Sc$_3$Co$_2$Zn$_3$ (P31m); DFT-PBEsol; electronic density of states near the Fermi level (within about 0.4 eV) 0.794 states/eV per atom
filled β-Mn-type Mo$_3$Ni$_2$N, S incorporated on the N sublattice, substituted fraction x = 1/4; AM05; electronic density of states near the Fermi level (within about 0.4 eV) 0.694 states/eV per atom
Mg$_4$PtSi$_2$ (R$\bar{3}$m), Zn incorporated on the Pt sublattice, substituted fraction x = 1/4; DFT-r2SCAN; electronic density of states near the Fermi level (within about 0.4 eV) 0.294 states/eV per atom
MnRhAsO (P4/nmm), neutral interstitial N, 32-atom simulation cell; BEEF-vdW; electronic density of states near the Fermi level (within about 0.4 eV) 0.287 states/eV per atom; spin polarization ratio near the Fermi energy 5.11 %; cell spin magnetic moment 2.156 μ_B; largest local magnetic moment (spin contribution) 4.196 μ_B